{"formula": "TaMoN2", "sg": "P-6m2, hexagonal", "xc": "PBEsol+DMFT", "largest long-lived d-shell local moment in the paramagnetic state [μ_B]": 0.109, "maximum instantaneous local moment of a d shell [μ_B]": 1.682, "ratio of the quasiparticle effective mass to the band mass": 1.089}
{"formula": "MoMn3Pd12", "sg": "P4/mmm", "case": "at 3 GPa", "xc": "PBEsol+DMFT", "largest long-lived d-shell local moment in the paramagnetic state [μ_B]": 4.102, "maximum instantaneous local moment of a d shell [μ_B]": 4.182}
{"formula": "NbMn2Te6", "sg": "C2/m, monoclinic", "case": "biaxially strained by +1.6% in the (010) plane, cell otherwise fixed", "xc": "PBEsol+DMFT", "largest long-lived d-shell local moment in the paramagnetic state [μ_B]": 2.933, "maximum instantaneous local moment of a d shell [μ_B]": 3.224}
{"formula": "ordered Sc2MnFeSi1.5Ge0.5", "sg": "Pm, monoclinic", "case": "(010) biaxial strain, ε = +3%", "xc": "PBEsol+DMFT", "largest long-lived d-shell local moment in the paramagnetic state [μ_B]": 2.918, "maximum instantaneous local moment of a d shell [μ_B]": 3.245}
{"formula": "D022 NbAl3", "sg": "I4/mmm", "xc": "PBEsol+DMFT", "largest long-lived d-shell local moment in the paramagnetic state [μ_B]": 0.054, "maximum instantaneous local moment of a d shell [μ_B]": 1.700, "ratio of the quasiparticle effective mass to the band mass": 1.087}
{"formula": "ScMnS3", "sg": "Pnma", "xc": "PBEsol+DMFT", "largest long-lived d-shell local moment in the paramagnetic state [μ_B]": 3.987, "maximum instantaneous local moment of a d shell [μ_B]": 4.116}
{"formula": "Ru5Ni2Si4", "sg": "P3m1, trigonal", "xc": "PBEsol+DMFT", "largest long-lived d-shell local moment in the paramagnetic state [μ_B]": 0.367, "maximum instantaneous local moment of a d shell [μ_B]": 1.604, "ratio of the quasiparticle effective mass to the band mass": 1.323}
{"formula": "Ti4Mo3", "sg": "Cm, monoclinic", "case": "at a pressure of 15 GPa", "xc": "PBEsol+DMFT", "largest long-lived d-shell local moment in the paramagnetic state [μ_B]": 0.159, "maximum instantaneous local moment of a d shell [μ_B]": 1.742, "ratio of the quasiparticle effective mass to the band mass": 1.142}
{"formula": "WRh2Al", "sg": "P4/mmm, tetragonal", "xc": "PBEsol+DMFT", "largest long-lived d-shell local moment in the paramagnetic state [μ_B]": 0.043, "maximum instantaneous local moment of a d shell [μ_B]": 1.195, "ratio of the quasiparticle effective mass to the band mass": 1.053}
{"formula": "RhTeBr", "sg": "C2/m", "xc": "PBEsol+DMFT", "largest long-lived d-shell local moment in the paramagnetic state [μ_B]": 0.000, "maximum instantaneous local moment of a d shell [μ_B]": 1.142}
{"formula": "ZrFeNi6", "sg": "P4/mmm, tetragonal", "xc": "PBEsol+DMFT", "largest long-lived d-shell local moment in the paramagnetic state [μ_B]": 2.687, "maximum instantaneous local moment of a d shell [μ_B]": 2.858}
{"formula": "CrIr3", "sg": "Pm-3m, cubic", "xc": "PBEsol+DMFT", "largest long-lived d-shell local moment in the paramagnetic state [μ_B]": 1.128, "maximum instantaneous local moment of a d shell [μ_B]": 2.316, "ratio of the quasiparticle effective mass to the band mass": 1.830}